First-principles data

Formula & Case & Functional & Remark & Result \\
\hline
the reaction CHCCHCHCCH* → CHCCHCHCC* + H* on Rh(100) & - & r²SCAN+rVV10//rev-vdW-DF2 & not checked against measurements & ΔrE for separately adsorbed species -0.03 eV \\
bare α-quartz SiO2(0001), closed by siloxane bridges & reaction Sn(NMe2)4 → Sn(NMe2)3* + NMe2* (dissociative adsorption), 1.44 nm² cell & HSE06-D3(BJ)//r²SCAN+rVV10 & not checked against measurements; another bond may react more easily; may be largely strain & reaction energy ΔE, separated reactants → product 2.58 eV \\
dissociation step *CH3CH → *CH3 + *CH on the (100) facet of HfN terminated by both Hf and N & - & rev-vdW-DF2 & not checked against measurements & ΔrE for separately adsorbed species 0.23 eV \\
the reaction IrH(PF3)4* → Ir(PF3)4* + H* on Ir(111) precovered with 3.7 N per nm² & 1.61 nm² cell & rev-vdW-DF2 & this method puts whole depositions too far uphill; an adsorbed state may be short-lived & ΔrE for separately adsorbed species -0.61 eV \\
cleavage of Al(CH3)Cl* into Al(CH3)* and Cl* on the Al/Cu-terminated (101) surface of θ-phase CuAl2 & - & rev-vdW-DF2 & this method puts whole depositions too far uphill & ΔrE for separately adsorbed species 0.01 eV \\
HCHO(ads) → HCO(ads) + H(ads) on Ru(0001) at a Cl precoverage of 5.9 nm⁻² & 1.02 nm² cell & RPBE//rev-vdW-DF2 & not checked against measurements & ΔrE for separately adsorbed species -0.51 eV \\
reaction AlH(CH3)2* → AlH(CH3)* + CH3* on Al-terminated RuAl(100) precovered with 3.1 (Cp) per nm² & 1.61 nm² cell & r²SCAN+rVV10//rev-vdW-DF2 & this method puts whole depositions too far uphill; an adsorbed state may be short-lived & ΔrE for separately adsorbed species -0.20 eV \\
otherwise clean Ge(111)2×2 with adatoms & reaction I* + H* → HI(g) (recombinative desorption) at an adatom and the nearest rest atom (Ge-I and Ge-H), 1.66 nm² cell & rev-vdW-DF2//r²SCAN+rVV10 & not checked against measurements & E_rxn to fully separated products 1.42 eV \\
elementary step AlClI* → AlI* + Cl* on D0₂₃-type ZrAl3(110) with Al termination & - & r²SCAN+rVV10//rev-vdW-DF2 & this method puts whole depositions too far uphill & ΔrE for separately adsorbed species 0.07 eV \\
the reaction CH2C(C)CH2* → CH2C(C)CH* + H* on Al/Cu-terminated η2-CuAl(001) (axes b < c < a) & - & rev-vdW-DF2 & not checked against measurements & ΔrE for separately adsorbed species 1.19 eV \\
Ni(CH2CHCH2)2* dissociation to Ni(CH2CHCH2)(CH2CHCH)* and H* on NiSi(010) with mixed Ni/Si termination (indexed with b < a < c) & - & r²SCAN+rVV10//rev-vdW-DF2 & this method puts whole depositions too far uphill & ΔrE for separately adsorbed species -0.04 eV \\
CH3CH2OH* → CH3CHOH* + H* reaction on toluene-precovered (1.1 toluene/nm²) Mo(110) & 1.75 nm² cell & r²SCAN+rVV10//rev-vdW-DF2 & not checked against measurements & ΔrE for separately adsorbed species -0.60 eV \\